Simulation summary

- hexagonal titanium aluminide (space group P-6m2): MACE-MPA-0 (machine-learned potential) volume per atom 16 Å^3/atom
- monoclinic Zr4Si5P3 (space group Pm), using the Zr4As5P3 cell parameters: DFT (LDA) average nearest-neighbor distance ⟨d_NN⟩ 2.582 angstrom, mean first-shell distance at the Si site 2.710 angstrom
- ZnCdSi (space group Fmmm), on the lattice of CuCdSi: AM05 density of states within about 0.2 eV of the Fermi energy 0.395 states/eV per atom
- rhombohedral Li2TaSbO6 (space group R3): DFT (LDA) (remark: without LO-TO splitting) maximum zone-center phonon frequency (no LO-TO splitting) 863 cm^-1
- ScAlO3 (space group R-3c): DFT-PBEsol heat of formation -3.5 eV/atom
- K2NaAlF6 (space group Fm-3m), +1.5% biaxial strain in the (111) plane: PBE+D3 (remark: doubtful) m_h* (harmonic average over directions) 4.090 m_0
- tetragonal tantalum phosphide (space group I4_1md), under +1.12% shear between [100] and [001]: DFT-PBE lowest zone-center optical phonon frequency (negative if imaginary) 139.3 cm^-1
- orthorhombic SnSi2 (space group Imma): DFT-PBEsol volume per atom 24 Å^3/atom
- CuAu-I Ga0.5Al0.5As: DFT-PBE mass per unit volume 4.327 g/cm^3, average nearest-neighbor distance ⟨d_NN⟩ 2.483 angstrom, a 4.063 angstrom, unit-cell edge length c 5.732 angstrom, ⟨d⟩ from the As site to its 4 NNs 2.486 angstrom
- cubic AuBi2 (space group Fm-3m): PBE+D3(BJ) volume per atom 28 Å^3/atom
- fluorite-type Al2Cu (space group Fm-3m), -1.5% biaxial strain in the (001) plane: EAM (force field) lowest zone-center optical phonon frequency (negative if imaginary) 321.7 cm^-1
- tetragonal InNaO (space group P4/mmm): DFT-PBEsol volume per atom 17 Å^3/atom
- cubic tin monoxide (space group Fm-3m): rev-vdW-DF2 structural energy difference relative to the Cmce form 307.4 meV/atom
- B1 lanthanum phosphide: RPBE (remark: without LO-TO splitting) maximum zone-center phonon frequency (no LO-TO splitting) 150 cm^-1
- orthorhombic lanthanum indate (space group Pnma), under uniaxial strain of -1.5% in the [010] direction: DFT-PBE m_h* (harmonic average over directions) 1.178 m_0, E_strained − E_unstrained 1.327 meV/atom, uniaxial stress (tension positive) -1.852 GPa
- hexagonal Fe3Ga (space group P6_3/mmc), using the Ru3Ga cell parameters: DFT-PBE average nearest-neighbor distance ⟨d_NN⟩ 2.582 angstrom, ⟨d⟩ from the Fe site to its 12 NNs 2.698 angstrom